According to DFT (r2SCAN), GdPt8Sn (Amm2) has a density of 18.38 g/cm³, an energy above competing phases of 70 meV/atom, a cohesive energy of 5.80 eV/atom and a states at Fermi level of 0.74 per eV per atom.

When MgTiO3 (R-3) is measured, the density is 3.91 g/cm³ (hexagonal). At the DFT (r2SCAN) level, geikielite (MgTiO3) shows a density of 3.91 g/cm³, an energy above competing phases of -20 meV/atom and a cohesive energy of 6.22 eV/atom.

According to DFT (r2SCAN), MnVBO4 (Pnma) has a density of 4.39 g/cm³, an energy above competing phases of 24 meV/atom and a cohesive energy of 6.07 eV/atom.

According to DFT (r2SCAN), VMnGe (Pmmn) has a density of 7.00 g/cm³, an energy above competing phases of 52 meV/atom, a cohesive energy of 4.18 eV/atom and a states at Fermi level of 0.56 per eV per atom.